{"compound": "amorphous oxide of Ga and Zn in the atomic ratio 1:1", "system": "Ga atom (bonded to 4 O; 3.38 Å from the defect) at interstitial H (charge +1; as a hydroxyl; nearest metals Ga at 2.4 Å, Zn at 2.7 Å, Ga at 2.8 Å, Zn at 2.8 Å and Ga at 3.4 Å)", "method": "DFT (r2SCAN)", "remark": "not checked against measurements; a learned potential made the glass; without the cell's charged background, about 0.2 eV higher per unit of positive charge; with the core hole its sign may differ", "ΔE_B(Ga 1s, initial state) with respect to the pristine-film Ga average [eV]": 0.30, "initial-state Ga 1s core-level binding energy shift relative to the same atom in the defect-free structure [eV]": 0.07}
{"compound": "amorphous In-Ga-Zn-O (In:Ga:Zn = 4:1:1)", "system": "Ga atom (neighbours O at 1.86, 1.88 and 1.94 Å; H at 1.55 Å; nearest metal In at 3.01 Å; 1.55 Å from the defect) at an O vacancy holding one H (charge -1; as H on metal; the missing O was bonded to 1 In and 2 Ga; nearest metals Ga at 1.6 Å, In at 1.7 Å, Ga at 2.1 Å, In at 3.5 Å and In at 3.6 Å)", "method": "DFT (r2SCAN)", "remark": "not checked against measurements; a learned potential made the glass; it may ionize in a larger cell; metals trap two of the electrons, and in HSE06 such forms are almost never as stable as charge +1; without the cell's charged background, about 0.2 eV higher per unit of positive charge; with the core hole its sign may differ", "ΔE_B(Ga 1s, initial state) with respect to the pristine-film Ga average [eV]": 0.14, "initial-state Ga 1s core-level binding energy shift relative to the same atom in the defect-free structure [eV]": 0.03}
{"compound": "amorphous InGaZnO4 (a-InGaZnO4)", "system": "Ga atom (with a share of the trapped electrons; neighbours O at 1.85, 1.85 and 2.03 Å; nearest metal Ga at 2.49 Å; 1.55 Å from the defect) at an O vacancy holding one H (charge -1; as H on metal; the missing O was bonded to 2 Ga and 1 Zn; nearest metals Ga at 1.5 Å, Ga at 1.5 Å, Zn at 2.0 Å, Zn at 3.8 Å and In at 3.8 Å)", "method": "DFT (r2SCAN)", "remark": "not checked against measurements; a learned potential made the glass; metals trap two of the electrons, and in HSE06 such forms are almost never as stable as charge +1; without the cell's charged background, about 0.2 eV higher per unit of positive charge; with the core hole its sign may differ", "ΔE_B(Ga 1s, initial state) with respect to the pristine-film Ga average [eV]": -0.12, "initial-state Ga 1s core-level binding energy shift relative to the same atom in the defect-free structure [eV]": -0.04}
{"compound": "amorphous In-Ga oxide (In:Ga = 1:2)", "system": "Ga atom (bonded to 4 O; 3.53 Å from the defect) at an O vacancy with one H 3.4 Å away (charge +1; as H on metal; the missing O was bonded to 1 In and 3 Ga; the metals nearest to the vacant site are Ga at 1.8 Å, Ga at 2.0 Å, Ga at 2.2 Å, In at 2.7 Å and Ga at 3.3 Å)", "method": "DFT (r2SCAN)", "remark": "not checked against measurements; a learned potential made the glass; without the cell's charged background, about 0.2 eV higher per unit of positive charge; with the core hole its sign may differ", "ΔE_B(Ga 1s, initial state) with respect to the pristine-film Ga average [eV]": 0.19, "initial-state Ga 1s core-level binding energy shift relative to the same atom in the defect-free structure [eV]": 0.04}
{"compound": "amorphous oxide of Ga and Zn in the atomic ratio 2:1", "system": "Ga atom (bonded to 4 O; 2.46 Å from the defect) at interstitial H (charge -1; as a hydroxyl; nearest metals Ga at 2.5 Å, Zn at 2.5 Å, Zn at 2.5 Å, Zn at 2.6 Å and Ga at 2.7 Å)", "method": "DFT (r2SCAN)", "remark": "not checked against measurements; a learned potential made the glass; metals trap two of the electrons; includes a lasting rearrangement of the glass; without the cell's charged background, about 0.2 eV higher per unit of positive charge; with the core hole its sign may differ", "ΔE_B(Ga 1s, initial state) with respect to the pristine-film Ga average [eV]": 0.44, "initial-state Ga 1s core-level binding energy shift relative to the same atom in the defect-free structure [eV]": 0.49}
{"compound": "amorphous oxide of In and Ga in the atomic ratio 1:1", "system": "Ga atom (bonded to 4 O; to 5 O without the defect; 2.86 Å from the defect) at an O vacancy holding two H (charge +2; as one H on metal and a hydroxyl; the missing O was bonded to 3 Ga; nearest metals Ga at 1.9 Å, Ga at 2.0 Å, Ga at 2.4 Å, In at 3.3 Å and Ga at 3.3 Å)", "method": "DFT (r2SCAN)", "remark": "not checked against measurements; a learned potential made the glass; without the cell's charged background, about 0.2 eV higher per unit of positive charge; with the core hole its sign may differ", "ΔE_B(Ga 1s, initial state) with respect to the pristine-film Ga average [eV]": 0.13, "initial-state Ga 1s core-level binding energy shift relative to the same atom in the defect-free structure [eV]": 0.15}
{"compound": "amorphous oxide of In and Ga in the atomic ratio 1:5", "system": "Ga atom (bonded to 4 O; 3.99 Å from the defect) at an O vacancy (charge 0; the missing O was bonded to 3 Ga; nearest metals Ga at 1.5 Å, Ga at 1.8 Å, Ga at 2.4 Å, Ga at 2.9 Å and In at 3.6 Å)", "method": "DFT (r2SCAN)", "remark": "not checked against measurements; a learned potential made the glass; with the core hole its sign may differ", "ΔE_B(Ga 1s, initial state) with respect to the pristine-film Ga average [eV]": -0.34, "initial-state Ga 1s core-level binding energy shift relative to the same atom in the defect-free structure [eV]": -0.05}
{"compound": "amorphous In-Ga-Zn-O (In:Ga:Zn = 3:1:2)", "system": "Ga atom (bonded to 5 O; 3.53 Å from the defect) at interstitial H (charge -1; as a hydroxyl; nearest metals Ga at 2.3 Å, Zn at 2.5 Å, In at 2.6 Å, In at 2.8 Å and Zn at 2.8 Å)", "method": "DFT (r2SCAN)", "remark": "not checked against measurements; a learned potential made the glass; it may ionize in a larger cell; metals trap two of the electrons, and in HSE06 such forms are almost never as stable as charge +1; without the cell's charged background, about 0.2 eV higher per unit of positive charge; with the core hole its sign may differ", "ΔE_B(Ga 1s, initial state) with respect to the pristine-film Ga average [eV]": 0.14, "initial-state Ga 1s core-level binding energy shift relative to the same atom in the defect-free structure [eV]": 0.06}
{"compound": "amorphous In-Ga-Zn-O (In:Ga:Zn = 1:1:2)", "system": "Ga atom (bonded to 4 O; 3.06 Å from the defect) at interstitial H (charge +1; as a hydroxyl; nearest metals Zn at 2.4 Å, Zn at 2.4 Å, Zn at 2.5 Å, In at 2.7 Å and Zn at 2.8 Å)", "method": "DFT (r2SCAN)", "remark": "not checked against measurements; a learned potential made the glass; includes a lasting rearrangement of the glass; without the cell's charged background, about 0.2 eV higher per unit of positive charge; with the core hole its sign may differ", "ΔE_B(Ga 1s, initial state) with respect to the pristine-film Ga average [eV]": 0.01, "initial-state Ga 1s core-level binding energy shift relative to the same atom in the defect-free structure [eV]": 0.30}
{"compound": "amorphous Ga2O3 (a-Ga2O3)", "system": "Ga atom (bonded to 4 O; 3.49 Å from the defect) at interstitial H (charge +1; as a hydroxyl; nearest metals Ga at 2.4 Å, Ga at 2.4 Å, Ga at 2.6 Å, Ga at 2.7 Å and Ga at 3.4 Å)", "method": "DFT (r2SCAN)", "remark": "not checked against measurements; a learned potential made the glass; without the cell's charged background, about 0.2 eV higher per unit of positive charge; with the core hole its sign may differ", "ΔE_B(Ga 1s, initial state) with respect to the pristine-film Ga average [eV]": -0.03, "initial-state Ga 1s core-level binding energy shift relative to the same atom in the defect-free structure [eV]": 0.04}
{"compound": "amorphous oxide of Ga and Zn in the atomic ratio 1:2", "system": "Ga atom (bonded to 4 O; 2.62 Å from the defect) at interstitial H (charge +1; as a hydroxyl; nearest metals Ga at 2.3 Å, Zn at 2.4 Å, Ga at 2.4 Å, Ga at 2.6 Å and Zn at 2.7 Å)", "method": "DFT (r2SCAN)", "remark": "not checked against measurements; a learned potential made the glass; without the cell's charged background, about 0.2 eV higher per unit of positive charge; with the core hole its sign may differ", "ΔE_B(Ga 1s, initial state) with respect to the pristine-film Ga average [eV]": -0.28, "initial-state Ga 1s core-level binding energy shift relative to the same atom in the defect-free structure [eV]": 0.05}
{"compound": "amorphous In-Ga-Zn-O (In:Ga:Zn = 3:2:1)", "system": "Ga atom (bonded to 4 O; 2.67 Å from the defect) at an O vacancy (charge +2; the missing O was bonded to 1 In and 2 Ga; nearest metals In at 1.9 Å, Ga at 2.2 Å, Ga at 2.7 Å, Ga at 3.4 Å and Ga at 3.5 Å)", "method": "DFT (r2SCAN)", "remark": "not checked against measurements; a learned potential made the glass; includes a lasting rearrangement of the glass; without the cell's charged background, about 0.2 eV higher per unit of positive charge; with the core hole its sign may differ", "ΔE_B(Ga 1s, initial state) with respect to the pristine-film Ga average [eV]": -0.40, "initial-state Ga 1s core-level binding energy shift relative to the same atom in the defect-free structure [eV]": -0.27}